We ran HSE06 ΔSCF on r2SCAN geometries on an O atom (neighbours Ga at 1.84 Å (which has 4 O), Ga at 1.98 Å (4 O), Ga at 2.12 Å (5 O), Ga at 2.25 Å (5 O); 2.4 Å from the defect) at an O vacancy holding two H (charge 0; as two H on metals; the missing O was bonded to 3 Ga; nearest metals Ga at 1.7 Å, Ga at 1.9 Å, Ga at 2.1 Å, Zn at 2.9 Å and Ga at 3.0 Å) in amorphous Ga-Zn-O with Ga:Zn = 5:1 (remark: not checked against measurements; a learned potential made the glass) and found that its O 1s BE shift vs. mean O BE of the defect-free film is -0.64 eV. When an O atom (neighbours Ga at 1.85 Å (which has 4 O), Ga at 1.85 Å (4 O), In at 2.31 Å (5 O); 2.44 Å from the defect) at an O vacancy (charge 0; the missing O was bonded to 2 In and 2 Ga; nearest metals In at 1.9 Å, Ga at 2.1 Å, Ga at 2.2 Å, In at 2.4 Å and Zn at 2.9 Å) in amorphous In-Ga-Zn-O (In:Ga:Zn = 2:1:2) is calculated with LAK ΔSCF on r2SCAN geometries (remark: not checked against measurements; a learned potential made the glass; it may ionize in a larger cell), the O 1s BE shift vs. mean O BE of the defect-free film is 0.21 eV. When an O atom (neighbours Ga at 1.92 Å (which has 4 O), Zn at 1.94 Å (4 O), Zn at 2.00 Å (4 O), Zn at 2.16 Å (4 O)) in amorphous Ga-Zn-O with Ga:Zn = 2:1 (quenched structure 4, no defects) is calculated with r2SCAN ΔSCF (remark: not checked against measurements; a learned potential made the glass), the O 1s BE shift vs. mean O BE of the defect-free film is 0.17 eV. When an O atom (bonded to C; one of 4 alike) of intact adsorbed Mo(CO)6 on clean Cu(100) (adsorbed at a surface density of 0.99 × 10¹⁴ per cm²) is calculated with r2SCAN ΔSCF on r2SCAN+rVV10 geometries (remark: not checked against measurements; at best metastable, as a reacted form is lower), the core-level shift (CLS) of O 1s, after addition of the surface's pre-adsorption work function, with respect to O bound to C in the free hexacarbonylmolybdenum(0) molecule is -2.45 eV, the initial-state part of the O 1s shift (relative to O bonded to C in gaseous hexacarbonylmolybdenum, after adding the adsorbate-free surface's work function) is 0.00 eV and the final-state (screening) part of the O 1s shift (relative to O bonded to C in gaseous hexacarbonylmolybdenum, after adding the adsorbate-free surface's work function) is -2.45 eV.